Simulation summary

1. ordered CsK0.5Rb0.5Te3 (Cm, no. 8): DFT (PBEsol) reciprocal of the direction-averaged inverse hole effective mass 0.517 m0, mixing enthalpy with respect to Cmc21 CsRbTe3 and Cmc21 CsKTe3 0.463 meV/atom
2. Zr3Pd4P2As2 (I-42m, no. 121): rSCAN reciprocal of the direction-averaged inverse hole effective mass 0.307 m0
3. ordered Sn0.25Si0.75O2 (P-4m2, no. 115): HSE06 hybrid DFT (remark: doubtful) reciprocal of the direction-averaged inverse hole effective mass 2.256 m0
4. MgZn5S2Se4 (Cm): r2SCAN meta-GGA reciprocal of the direction-averaged inverse hole effective mass 0.406 m0
5. Al7P4SbAs2 (P1, no. 1): DFT (PBEsol) reciprocal of the direction-averaged inverse hole effective mass 0.309 m0, arithmetic mean of the Voigt and Reuss shear moduli 40.83 GPa, VRH Young's modulus 104.0 GPa, highest Γ-point phonon frequency of the simulation cell 423.6 cm-1, mixing enthalpy with respect to R3 Al7P4Sb3 and R3 Al7P4As3 4.710 meV/atom, isotropic Poisson ratio (VRH) 0.274
6. ordered Cs0.5Rb0.5SrSb (P4mm, no. 99): PBEsol+D3(BJ) reciprocal of the direction-averaged inverse hole effective mass 0.763 m0
7. ordered Ba1.5Sr0.5Cu2O3 (P1, no. 1): DFT (PBEsol) (remark: doubtful) reciprocal of the direction-averaged inverse hole effective mass 4.156 m0
8. ordered AgAlS0.5Se1.5 (C2, no. 5): DFT (PBEsol) reciprocal of the direction-averaged inverse hole effective mass 0.416 m0, arithmetic mean of the Voigt and Reuss shear moduli 17.43 GPa, VRH Young's modulus 46.55 GPa, isotropic Poisson ratio (VRH) 0.335, polycrystalline longitudinal elastic wave velocity vl 3.809 km/s
9. Bi2S2Te (R-3m, no. 166): PBEsol+D3(BJ) (remark: doubtful) reciprocal of the direction-averaged inverse hole effective mass 1.660 m0
10. K2PbSeTe (P21/m, no. 11): HSE06 hybrid DFT reciprocal of the direction-averaged inverse hole effective mass 0.638 m0
11. GaAl3As2Sb2 (Cm): TM reciprocal of the direction-averaged inverse hole effective mass 0.193 m0
12. SrSn5Te6 (C2/m): r2SCAN meta-GGA reciprocal of the direction-averaged inverse hole effective mass 0.103 m0